Crystal & System & Method & Remark & Adsorption energy of the intact molecule, negative when bound [eV] \\
\hline
non-crystalline SiO$_{2}$ with 4.1 surface OH groups per square nanometer & C6H6 adsorbed, surface cell area 1.45 nm² & r2SCAN+rVV10 & not checked against measurements; one patch of a glass that a learned potential made; the slab has a lower form & -0.66 \\